Simulation summary

[DFT-LDA] La2GaScO6 in P4/mmm, under 10 GPa pressure: lattice constant a = 3.876 Å, lattice constant c = 7.641 Å, density = 7.067 g/cm³, mean distance to the nearest neighbour = 2.060 Å